DFT results

Ru5PtAl6 (Immm) by r²SCAN → interband ε2 (0.5 eV) 45, interband ε2 (0.75 eV) 14, interband ε2 (1 eV) 7.4, interband ε2 (1.25 eV) 5.6, interband ε2 (1.5 eV) 4.3, interband ε2 (2 eV) 5.7
ScNiIrZn (Pmmm) by r²SCAN (remark: metallic, and in good metals electrons carry most of the heat) → bulk over shear modulus 2.40, longitudinal sound speed 4.96 km/s, transverse sound speed 2.57 km/s, mean sound speed 2.88 km/s, Debye temperature 354 K, minimum lattice thermal conductivity 0.96 W/(m K)
VSn (P6/mmm) by r²SCAN → shear modulus 66.6 GPa, Young's modulus 159 GPa, Poisson ratio 0.19, density 6.88 g/cm³, hydrostatic bulk modulus 86.5 GPa, universal anisotropy index 0.07
C10H5BrCl2N2 (P21) by r2SCAN+rVV10 → mean Bader charge (C) 0.25 e, mean Bader charge (H) 0.10 e, mean Bader charge (N) -1.29 e, mean Bader charge (Br) -0.01 e, mean Bader charge (Cl) -0.22 e
BaPt4Al6 (P-6m2) by r²SCAN → states at the Fermi level per eV per atom of its element (Ba 5d) 0.35, states at the Fermi level per eV per atom of its element (Pt 5d) 0.18, states at the Fermi level per eV per atom of its element (Al 3p) 0.31
Y5Ru2Zn (I4/mcm) by r²SCAN → formation energy -0.32 eV per atom
CaScNi2Ga (Imm2) by r²SCAN → field gradient Vzz (Ca) -2.15 ×10²¹ V/m², field gradient's asymmetry (Ca) 0.43, quadrupole coupling size (Ca) 2.12 MHz, highest NQR line (Ca) 0.446 MHz, field gradient Vzz (Sc) 2.57 ×10²¹ V/m², field gradient's asymmetry (Sc) 0.44
Ba2Ir2In (Immm) by r²SCAN → electrons per atom (filled shells, Ba 5p) 5.9, band centre from the Fermi level (filled shells, Ba 5p) -13.58 eV, electrons per atom (filled shells, Ir 5d) 8.4, band centre from the Fermi level (filled shells, Ir 5d) -2.07 eV, electrons per atom (filled shells, In 5s) 1.5, band centre from the Fermi level (filled shells, In 5s) -5.75 eV
inverse perovskite Sc3InN by r²SCAN → mean Bader charge (Sc) 1.48 e, mean Bader charge (In) -2.35 e, mean Bader charge (N) -2.08 e
Ca2AgAu2Zn (Ibam) by r²SCAN → unscreened plasma energy of free electrons 4.48 eV, least unscreened plasma energy over polarisations 3.10 eV, lowest plasmon 7.85 eV, plasmonic quality −ε1/ε2 at 633 nm 0.64, sunlight absorbed by an opaque piece 33 %, daylight through a 10 nm film 30 %
V2Ru (C2/m) by r²SCAN → permittivity at 633 nm (ε1) 3.6, permittivity at 633 nm (ε2) 32
Fr3Am2Cl8 (P-1) by r2SCAN+rVV10 → sizes of spin moments (with spin-orbit coupling, Am) 5.96 μB, net spin moment (with spin-orbit coupling) 12.70 μB per formula unit